TaMoS4 (Cm), sheet, 1 layer by revPBE => calculated band-gap energy 0.00 eV
CdSnP<sub>2</sub> (R3m, #160), Sb replacing Sn, sublattice concentration 1/7 by MACE-MPA-0 (machine-learned potential) => substitution energy E<sub>sub</sub> 0.65 eV
ordered In<sub>0.6</sub>Ga<sub>0.4</sub>As<sub>0.6</sub>Sb<sub>0.4</sub> (R3m, #160), (11-20) face, 8.6 Å slab by GGA-PBEsol => surface energy per unit area 0.46 J m-2
rhombohedral GeBiSbTe4 (R3m), 2D sheet, 2 layers by rev-vdW-DF2 (remark: doubtful) => work function 5.37 eV
ordered InSe<sub>0.5</sub>S<sub>0.5</sub> (R3m, #160), free-standing 2D crystal, 1 monolayer by r2SCAN+D3(BJ) (remark: doubtful) => IP 6.52 eV
WMoSi4 (P4/mmm), (101) surface, 8.9 Å film by GGA-PBE => calculated band-gap energy 0.00 eV
SiO<sub>2</sub>, (0001)-oriented slab, slab thickness of about 7 Å by HSE06@PBE => electron affinity (EA) 4.36 eV
Cu<sub>2</sub>GeSe<sub>3</sub> (Cc, #9), (010) face, 6.0 Å slab by r2SCAN+rVV10 => work function 5.33 eV